First-principles data

When the (11-20) surface of BaCdOS (P63mc) (8.3 Å film) is calculated with HISS, the computed energy gap is 3.7 eV.

When the Na2LiPSe4 (100) surface (I-4, tetragonal) (film 3.6 angstroms in thickness) is calculated with DFT-HSE06, the computed Eg^dir is 3.054 eV.